{"formula": "HfZr(112̄0) surface", "sg": "P6̄m2, hexagonal", "case": "4.8-Å-thick slab", "xc": "GGA-PBE", "work function [eV]": 3.29}
{"formula": "Re₃Se₄Cl", "sg": "P1̄, triclinic", "xc": "PET-MAD-S 1.6+D3(BJ) (machine-learned potential)", "energy of formation [eV per atom]": -0.58}
{"formula": "bcc iron(110) surface", "sg": "Im3̄m, cubic", "case": "13.8-Å-thick slab", "xc": "GGA-PBEsol", "density of states within about 0.2 eV of the Fermi level [states/eV per atom]": 1.047, "spin polarisation near the Fermi level [%]": 25.48, "largest spin moment on one atom [μB]": 2.438}
{"formula": "HfZrN₂(110) surface", "sg": "P4/mmm, tetragonal", "case": "6.8-Å-thick slab", "xc": "GGA-PBE", "work function [eV]": 2.26}
{"formula": "BaCa2F6", "sg": "P-3m1", "xc": "GGA-PBEsol", "volume [Å³ per atom]": 15.3}
{"formula": "Pd₂GeSi", "sg": "Pmc2₁, orthorhombic", "xc": "MACE-MPA-0 (machine-learned potential)", "bulk modulus [GPa]": 123}
{"formula": "TaWSe4", "case": "V substituting for Ta in a sheet, 1 in 6", "xc": "r2SCAN meta-GGA", "remark": "doubtful: it includes the strain energy of another functional's geometry", "substitution energy [eV]": 0.23}
{"formula": "Fe2Ni", "sg": "C2/m", "xc": "r2SCAN meta-GGA", "calculated band gap [eV]": 0.00}